DFT results

PtBi2 (Pbca) by r²SCAN -> formation energy -0.3 eV/atom
DySCl (#14) by r2SCAN+rVV10 -> density 5.28 g/cm³, energy above competing phases -2 meV/atom
CuIn5S8 (#216) by the study of doping limits (r2SCAN, against HSE06's band edges) -> n-type doping limit below the conduction-band bottom -0.63 eV, p-type doping limit above the valence-band top 0.56 eV
Hf4AlC2N (#194) by r²SCAN -> net magnetic moment 0.0 μB/atom
NdNi4Cu (#65) by r²SCAN (remark: 4f moments left out; the magnetic order is undecided) -> net magnetic moment 0.1 μB/atom
Cs3CaEu4Mo8O32 (#1) by r²SCAN -> bulk modulus 37 GPa
Ca3Al2O6 (P1) by r²SCAN -> formation energy -3.2 eV/atom; vs lab value: Ca3Al2O6 (Pa-3): formation enthalpy -3587.8 kJ/mol (298.15 K)
BaNi5B2 (#71) by r²SCAN -> volume 12 Å³/atom
Ag2GeS3 (P21/c) by r²SCAN -> formation energy -0.3 eV/atom; vs lab value: Ag2GeS3 (Cmc21): formation enthalpy -198 kJ/mol (298 K, EMF)
ScMnSi2 (Pbam), compare: mixture by DFT-LDA -> theoretical band gap in LDA 0.00 eV
Sc3HgS (Pnma), (102) surface by r2SCAN+rVV10 -> surface energy 1.4 J/m2
PdP4F12 (#217) by r2SCAN+rVV10 -> formation energy -2.5 eV/atom
calcium plumbate (#55), neutral Pb vacancy by r²SCAN -> change of the net moment by a vacancy 0.00 μB
Th2Fe3B6(221) slab (#65), non-spin-polarized by r²SCAN -> surface energy 2.0 J/m2
Hf2ReCu(311) slab (#225) by r²SCAN -> work function 3.5 eV
Ba8AgZn7(CO3)8F16 (#174) by HSE -> theoretical band gap 2.3 eV